Computed values

## NbTiZr₄N₆ [P3m1], oxygen-on-nitrogen substitution (site 2 of 6), 1 in 24
optPBE-vdW results
remark: doubtful: the cells may differ in a second way, such as a distortion that only some of them made, so their differences needn't come from the stated change
electronic density of states near the Fermi level (within about 0.4 eV): 0.376 states/eV per atom

## CuCdSi₂P₄ [I4̄]
MS1 results
electronic density of states near the Fermi level (within about 0.4 eV): 0.453 states/eV per atom

## W₃Ta₂C₅ [P6̄m2]
DFT-PBEsol results
electronic density of states near the Fermi level (within about 0.4 eV): 0.412 states/eV per atom
G_VRH: 225.0 GPa
isotropic Young's modulus in the Voigt–Reuss–Hill (VRH) scheme: 559.8 GPa
C11: 634.5 GPa
C12: 233.1 GPa
C13: 165.6 GPa

## IrRh2Al8 [P1], neutral Al vacancy (site 6 of 8), 33-atom cell
DFT (LDA) results
electronic density of states near the Fermi level (within about 0.4 eV): 0.341 states/eV per atom

## Al₈NiZr₂ [P4/mmm], neutral antisite aluminum on the zirconium sublattice, 33-atom cell
DFT-r2SCAN results
electronic density of states near the Fermi level (within about 0.4 eV): 0.333 states/eV per atom

## HfTiInN [P-3m1], Zr substituting for Ti, 1 in 8
DFT-r2SCAN results
electronic density of states near the Fermi level (within about 0.4 eV): 0.426 states/eV per atom

## silicon carbide [Cm], boron-on-carbon substitution (site 3 of 7), 7.14% B
DFT (LDA) results
electronic density of states near the Fermi level (within about 0.4 eV): 0.047 states/eV per atom

## Sn₄TaS₆Se₄ [P3m1]
r²SCAN+D3(BJ) results
electronic density of states near the Fermi level (within about 0.4 eV): 0.171 states/eV per atom

## Rh7Co [Fm-3m], Fe substituting for Co, 1 in 4
DFT-r2SCAN results
remark: not the ground state
electronic density of states near the Fermi level (within about 0.4 eV): 1.103 states/eV per atom
spin polarization P close to the Fermi level: -3.62 %
total spin moment per cell: 17.23 Bohr magnetons
largest on-site spin moment: 3.523 Bohr magnetons

## Nb₂ZrCN₂ [P3̄m1], tantalum-on-zirconium substitution, 1 in 4
optB86b-vdW results
electronic density of states near the Fermi level (within about 0.4 eV): 0.415 states/eV per atom

## Cu₄RbSe₃ [P4/mmm], gold-on-copper substitution, 1 in 16
vdW-DF3-opt2 results
electronic density of states near the Fermi level (within about 0.4 eV): 0.484 states/eV per atom

## Sc8C4N [R-3m]
DFT-PBEsol results
remark: doubtful: the average over energy may be far from the value at the Fermi level itself, and can even change the other way
electronic density of states near the Fermi level (within about 0.4 eV): 0.608 states/eV per atom